A molybdenum interstitial defect in alpha-Al₂O₃ (net spin 3 μB at charge +3 and 2 μB at charge +2) was studied in HSE06 (remark: the same atoms are lower as another defect; such barriers missed their lab check, and real ones can be far lower), where its classical capture barrier from the configuration-coordinate curves (hole capture at charge +2) equals 0.50 eV and its Marcus capture barrier (hole capture at charge +2) equals 0.43 eV.
The nitrogen-vacancy pair (N_O–V_Ga) in monoclinic Ga₂O₃ (on the Ga site with 4 O neighbours at a mean 1.84 Å and the O site with 3 Ga neighbours at a mean 1.87 Å, net spin 1 μB at charge -1 and 0 μB at charge -2, in a metastable form at charge -1) was studied in r²SCAN (remark: one charge is never the lowest (negative U); such barriers missed their lab check, and real ones can be far lower), where its classical capture barrier from the configuration-coordinate curves (electron capture at charge -1) equals 0.00 eV.
A zinc-for-zirconium substitution in monoclinic ZrO₂ (net spin 0 μB at charge 0 and 1 μB at charge -1) was studied in HISS (remark: one charge is never the lowest (negative U); one vibration describes it poorly; the host also self-traps holes; such barriers missed their lab check, and real ones can be far lower), where its classical capture barrier from the configuration-coordinate curves (hole capture at charge -1) equals 0.32 eV.
Within HISS, the vacancy-hydrogen pair (V_O–Hᵢ) in ordered Hf₀.₅Zr₀.₅O₂ in Pc, no. 7 (on the O site with 2 Hf + 2 Zr neighbours at a mean 2.19 Å, net spin 0 μB at charge -1 and 1 μB at charge -2, in a metastable form at charge -2) (remark: from an extrapolated curve; such barriers missed their lab check, and real ones can be far lower) is found to have a classical capture barrier from the configuration-coordinate curves (electron capture at charge -1) of 0.04 eV and a Marcus capture barrier (electron capture at charge -1) of 0.05 eV.